First-principles data

Within r2SCAN meta-GGA, CrPd2 (space group Fmmm) is found to have a net spin moment of 0.00 μB/atom.
Within PBEsol+D3(BJ), CuF3 (copper(III) fluoride) (space group C2/m, #12) (-0.8% equibiaxial strain in (001)) is found to have a net spin moment of 0.00 μB/atom.